Computed values

HSE12s predicts that a (100) slab of Mg₃S₂Se (Immm, No. 71) (5.6 Å film) has a calculated lowest direct bandgap of 1.424 eV.

PBEsol predicts that a (100) slab of NiZr₄S₈ (C2/m, No. 12) (12.5 Å film) has a density of electronic states g(E) within roughly 0.2 eV on either side of the Fermi level of 0.328 states/eV per atom, a DOS spin polarization near EF of -28.51 % and a largest atomic spin magnetic moment of 0.597 μ_B.

SOGGA gives a substitutional As impurity at the Cu site in NiAs-type CuSn (1 in 16) (remark: doubtful: it includes the strain energy of another functional's geometry) an energy of substitution of 0.80 eV.

r²SCAN+rVV10 predicts that a neutral As-on-Bi antisite in SrBiAs (Cmcm) (30-atom cell) (remark: doubtful: the cells may differ in a second way, such as a distortion that only some of them made, so their differences needn't come from the stated change) has a density of electronic states g(E) within roughly 0.4 eV on either side of the Fermi level of 0.344 states/eV per atom.

r²SCAN+SOC gives a substitutional Ag impurity at the Hf site in Ni₂HfSi₂ (I4/mmm, No. 139) (1 in 5) a density of electronic states g(E) within roughly 0.4 eV on either side of the Fermi level of 0.515 states/eV per atom.

r2SCAN gives CrYLaN₄ (P2₁/m, No. 11) a harmonic average of the effective mass of holes over crystal directions of 1.596 m0.

HSE06 predicts that a (11-20) slab of ZnNiBe₆ (R-3m, No. 166) (7.3 Å film) (remark: doubtful: it includes the strain energy of another functional's geometry) has a surface energy γ of 1.76 J/m2.

LDA predicts that ZnPt₂ScSr (I-4m2, No. 119) has a density of electronic states g(E) within roughly 0.4 eV on either side of the Fermi level of 0.541 states/eV per atom.

HSE06 predicts that a (11-20) slab of LuRbO₂ (P6₃/mmc, No. 194) (5.1 Å film) has a surface energy γ of 1.07 J/m2.

PBEsol+U predicts that CuLaO₃ (R-3c, No. 167) has a density of electronic states g(E) within roughly 0.4 eV on either side of the Fermi level of 0.270 states/eV per atom.

r2SCAN predicts that a (11-20) slab of SnPb₃O₆ (R-3, No. 148) (5.9 Å film) has a calculated band gap of 1.55 eV.

rMS-RPBEl gives a substitutional Ga impurity at the Cd site (next to 4 Te) in ordered CdS₀.₂₅Te₀.₇₅ (Pmm2, No. 25) (1 in 16) (remark: doubtful: it includes the strain energy of another functional's geometry) an energy of substitution of 0.89 eV.